First-principles data

Within r²SCAN+rVV10, the (102) surface of Gd2BiO2 (I4/mmm) is found to have a work function of 3.70 eV.

Within DFT-r2SCAN, Ru3Si (P4/mmm) is found to have a volume of 13.0 Å³/atom.

PbAl₂S₄ (Cccm, orthorhombic) was studied in DFT-r2SCAN, where its formation energy equals -1.12 eV/atom.

Within DFT-r2SCAN, MgGa₂Te₄ (I4̄, tetragonal) is found to have an electronic permittivity by r2SCAN of 7.58.

Within DFT-r2SCAN, La₃HgO₂ (P3̄m1, trigonal) is found to have a bulk modulus of 83 GPa.

YAlO₃ (Pnma, orthorhombic) was studied in DFT-HSE06, where its calculated band gap equals 7.44 eV.

a (116)-oriented ZrPd₂Al₅ surface (I4/mmm, tetragonal) was studied in DFT-r2SCAN, where its work function equals 4.27 eV.

Within DFT-r2SCAN, an Oᵢ center in orthorhombic Ru₂Si₃ is found to have a binding energy of one added O atom of 0.06 eV, a volume that one added O atom takes up of 9.6 Å³ and a change of the cell's net moment with one O atom added of 0.00 μB.